Compound; Symmetry; System; Theory; Remark; Result
Ru; P63/mmc; B-N pair (interstitial B and interstitial N), 96-site supercell; PBEsol on rescaled r²SCAN geometries; "not checked against measurements; may not be converged with the cell's size; may not be converged with the k-mesh"; Eb of the most stable configuration found (Eb > 0 for attraction) 0.024 eV
cubic Mo; Im-3m; pair of nitrogen interstitials, supercell with 108 lattice sites; RPBE on rescaled r²SCAN geometries; "not checked against measurements; the interaction reaches far, so further shells and periodic images may matter"; Eb of the most stable configuration found (Eb > 0 for attraction) 0.294 eV
cubic Cu; Fm-3m; Ta-F complex formed by replacing two Cu atoms with one Ta and one F, supercell with 108 lattice sites; PBEsol on rescaled r²SCAN geometries; "the same calculation in r2SCAN missed its lab check on indium's pairs in Cu and Ag; the interaction reaches far, so further shells and periodic images may matter"; Eb of the most stable configuration found (Eb > 0 for attraction) 0.580 eV
individual Re atom on a free-standing 1H-WSe2 membrane with a defect cut from its upper face by removing one W and three Se atoms bonded to it; -; -; RPBE on r²SCAN+rVV10 geometries; the same calculation in r2SCAN+rVV10 missed its lab check; "E_bind at the most favourable binding site, free-atom reference, positive when bound 7.26 eV; energy change from an adatom on the pristine sheet to the most stable site -7.19 eV"
tetragonal CuAl2; I4/mcm; Ti_Al-N_i pair, θ phase, 96-atom host supercell; PBEsol on rescaled r²SCAN geometries; "not checked against measurements; may not be converged with the k-mesh"; Eb of the most stable configuration found (Eb > 0 for attraction) 0.099 eV